Calculated properties

tetragonal cobalt platinum phosphide CoPtP in P4/nmm by r2SCAN -> net magnetization 0.00 μB/atom
cubic calcium copper aluminum oxide CaCu₃Al₄O₁₂ in Im3̄ by r2SCAN -> compression modulus 222 GPa